Calculated properties

A neutral Sn vacancy (site 1 of 3) in La2Pd3IrSn4 (space group P-4m2) (calculated in a cell of 30 atoms) was studied in rev-vdW-DF2 (remark: doubtful: the cell's symmetry or starting geometry may have kept it from a lower structure), where its DOS near EF (about ±0.4 eV) equals 0.659 states/eV per atom.